| formula | space group | system | theory | result |
|---|---|---|---|---|
| GaPSSe3 | P1 | +0.5% biaxial strain in the (001) plane | hybrid DFT (HSE06) | calculated energy gap 2.59 eV |
| CsKPbF6 | P3m1 | -1% biaxial strain in the (0001) plane | SevenNet-0 (machine-learned potential) | mean atomic volume 19.7 Å^3/atom |
| nickel carbide (Ni3C) | R-3c | +2.4% biaxial strain in the (0001) plane | MS0 | electronic DOS in a window of about ±0.2 eV centered on the Fermi energy 0.600 states/eV per atom; strain energy per atom 9.238 meV/atom; mean in-plane stress (negative in compression) 6.355 GPa |
| Ca4AsSbO | I4mm | +1.6% biaxial strain in the (100) plane | PBEsol+D3 | mean atomic volume 23.8 Å^3/atom |
| RhZnCu4 | F-43m | on the lattice of RhAuCu4 | DFT-PBEsol | electronic DOS in a window of about ±0.2 eV centered on the Fermi energy 0.469 states/eV per atom; ħω_p (directional average) 4.840 eV; (ρλ)_avg over directions 10.78 10⁻¹⁶ Ω m² |
| C2Br4S2 | P21/c | on the lattice of C2Cl4S2 | evGW0@r2SCAN | calculated direct gap Eg,dir 4.336 eV |
| ZrPtZn2 | F-43m | - | DFT (LDA) | electronic DOS in a window of about ±0.2 eV centered on the Fermi energy 0.397 states/eV per atom; Fermi-surface average of vF 3.502 10⁵ m/s |
| Sr2Sc2InGa | Imma | - | DFT (r2SCAN) | average distance from Ga to its 4 nearest neighbors 2.819 Å |